Calculated properties

Substitutional Ge on the As site at the B-core 90° Shockley partial in cubic BAs (F-43m, #216) (Burgers vector 1/6⟨112⟩, line along ⟨110⟩, glide plane (111), core structure: glide set, with the double-period reconstruction, one defect per 13.5 Å of line) was studied in dielectric-dependent r²SCAN hybrid on r²SCAN geometries (remark: the same calculation in r2SCAN missed its lab check in Si; only the best place tried, as it's hardly bound or is repelled; includes the potential of a charged line, which depends on the cell), where its dislocation binding energy of the defect with charge -1, positive if attractive equals -0.11 eV.

Within RPBE//rev-vdW-DF2, the reaction Ti(N(CH3)2)2Cl2* → Ti(N(CH3)2)2Cl* + Cl* on Si-terminated C49-TiSi2(021) (axes a < c < b) (remark: this method puts whole depositions too far uphill) is found to have a ΔE_rxn (species adsorbed separately) of -0.34 eV.

The reaction Ge-Se + HCl → Ge-Cl + H-Se of one molecule with one Ge-Se bond in GeSe (amorphous) (average of 3 typical bonds) was studied in r²SCAN on r²SCAN+rVV10 geometries (remark: the same calculation in r2SCAN+rVV10 missed its lab check on reaction energies; a learned potential made the glass; many such bonds gave no path; at some sites the attacked bond doesn't fully break), where its energy change on reaction, starting from the free gas and the gas-free glass (negative when favoured) equals 1.12 eV.

An ordered monolayer of the sulfonic acid C6H6O3S (R-SO3H → RSO3* + ½ H2, R = phenyl) on (111) face of bare silver (4.63 molecules/nm², 2 per cell) was studied in optB88-vdW on rev-vdW-DF2 geometries (remark: this kind of calculation missed its lab check; such changes were mostly too negative; noisy by about 0.05 eV), where its coating-induced work function change equals -1.09 eV.

A C atom (in CH2; bonded to 2 H, and to 3 Rh of the surface) of the adsorbed product of the step Me* → CH2* + H* (earlier: Me is adsorbed alone) on bare Rh(111) (coverage 1.01 per nm²) was studied in PBEsol ΔSCF on r²SCAN+rVV10 geometries (remark: not checked against measurements; the product may have lower forms), where its XPS chemical shift of C 1s vs. C bonded to 4 H in CH4(g) (adsorbate-free surface work function added) equals -1.72 eV.

The reaction O-SiMe(NMe2)2* + H2O → O-SiMe(NMe2)(OH)* + HNMe2 (co-reactant's ligand exchange; following O-H* + SiMe(NMe2)3 → O-SiMe(NMe2)2* + HNMe2; the grafted Si is bonded to one O of the surface) on α-cristobalite SiO2(101) with 4.9 single silanols per nm² (1.63 nm² cell) was studied in HSE06-D3(BJ)//r²SCAN+rVV10 (remark: not checked against measurements; the by-product is still bonded), where its reaction energy from isolated reactants to adsorbed products (before desorption) equals 0.22 eV.

The etch step *LaBr2 + HBr(g) → *LaBr2-Br + H (on 1 O), where Br is shared with La (HBr splitting its H-Br bond; once the site has reacted with 2 HBr) on bare hex-La2O3(0001) (periodic slab with a lateral area of 1.20 nm²) was studied in HSE06-D3(BJ)//r²SCAN+rVV10 (remark: the saddle may be that of another motion), where its theoretical thin-slab band gap including surface states at the transition state equals 4.98 eV.

One impact of a neutral 75 eV Ar atom on fluorinated monoclinic HfO2(-111) surface with 18.3 F atoms per nm² (incidence normal to the surface, impact site 0.1 Å from the uppermost Hf atom, passing 0.54 Å from F sitting 1.8 Å above the top and 0.10 Å from Hf sitting at the top, target at 0 K, taken at the strongest force on the projectile) was studied in RPBE on r²SCAN geometries (remark: not checked against measurements; one trajectory, not a mean), where its potential energy relative to the slab at rest and the projectile at infinity equals 22.68 eV.